Calculated properties

V_O + 2 F near the a-HfO$_{2}$/a-InGa$_{3}$Zn$_{2}$O$_{8}$ interface, distance from interface 1 into the amorphous HfO$_{2}$: 2.0 Å; r²SCAN (remark: one site in one model; includes a wider rearrangement of the stack; a lower structure may be missing; not checked against measurements); E$_{b}$ (positive = bound) vs. 2 isolated interstitial F atoms 4.0 Å into a-HfO$_{2}$, E$_{F}$ at the VBM of a-InGa$_{3}$Zn$_{2}$O$_{8}$: -0.30 eV; energy gained by binding 2 separate interstitial F atoms from 4.0 Å into a-HfO$_{2}$ (positive if bound), E$_{F}$ at the middle of the a-InGa$_{3}$Zn$_{2}$O$_{8}$ band gap: 0.29 eV; BE (positive if bound) vs. 2 separate interstitial F 4.0 Å into a-HfO$_{2}$, E$_{F}$ set at the a-InGa$_{3}$Zn$_{2}$O$_{8}$ CBM: 0.29 eV